Ta3B2 (100)/Bi2O2Se (103) stack by r²SCAN+rVV10 (remark: this method failed a lab check: work of separation) => work of separation 3.20 J/m²